DFT results

Ti-doped tetragonal Hf₀.₅Zr₀.₅O₂ (P42/nmc) with 37.5% of the cation sites substituted, stress-free, Ti₁₂Hf₁₀Zr₁₀O₆₄ SQS supercell, one configuration by r2SCAN+rVV10 (remark: the tetragonal cell is distorted, and is tetragonal only on average) → average dynamical charge of Ti, Born (transverse) 5.45 e, average dynamical charge of Hf, Born (transverse) 5.42 e, average dynamical charge of Zr, Born (transverse) 5.52 e, average dynamical charge of O, Born (transverse) -2.73 e
monoclinic P21/c Hf₀.₅Zr₀.₅O₂ doped with 12.5% Ti on the cation sites, stress-free, Hf₁₄Zr₁₄Ti₄O₆₄ SQS supercell, one configuration by r2SCAN+rVV10 → average dynamical charge of Ti, Born (transverse) 5.16 e, average dynamical charge of Hf, Born (transverse) 5.24 e, average dynamical charge of Zr, Born (transverse) 5.30 e, average dynamical charge of O, Born (transverse) -2.63 e